Simulation summary

Hf0.42La0.3Ti0.19Y0.09Ox glass; r2SCAN with HSE06's shift (remark: a learned potential made the glass); theoretical optical gap E_opt from Tauc extrapolation 4.60 eV; n at 633 nm 2.101
ZrLaOx glass (Zr:La = 92:8); r2SCAN (remark: a learned potential made the glass); low-frequency dielectric constant 23.3
Nb0.73La0.2Si0.07Ox glass; r2SCAN+rVV10 (remark: a learned potential made the glass); mass density 4.741 g cm⁻³; Young's modulus 68.5 GPa; average cation coordination 5.85; average bond length 2.084 Å; ΔE_form -3.05 eV/atom
Ge–Sb–Te–Se glass (31 at.% Ge, 7 at.% Sb, 32 at.% Te and 30 at.% Se); r2SCAN+rVV10 (remark: a learned potential made the glass); mass density 5.018 g cm⁻³; Young's modulus 20.8 GPa; average coordination number 2.71; average bond length 2.570 Å; ΔE_form -0.0659 eV/atom
Si-La-O-N glass (cation ratio Si:La = 85:15, N/(N+O) = 0.6); r2SCAN+rVV10 (remark: a learned potential made the glass); mass density 3.509 g cm⁻³; Young's modulus 139 GPa; average cation coordination 4.42; average bond length 1.922 Å; ΔE_form -1.87 eV/atom
HfTiOx glass (Hf:Ti = 52:48); r2SCAN+rVV10 (remark: a learned potential made the glass); mass density 7.001 g cm⁻³; Young's modulus 120 GPa; average cation coordination 6.08; average bond length 2.033 Å; ΔE_form -3.51 eV/atom
Si-Y-Mg-Ta-O-N glass (cation ratio Si:Y:Mg:Ta = 39:30:19:12, N/(N+O) = 0.2); r2SCAN (remark: a learned potential made the glass); energy of formation per atom -2.799 eV/atom
Hf0.67Zr0.21Ta0.12Ox glass; r2SCAN (remark: a learned potential made the glass); low-frequency dielectric constant 20.5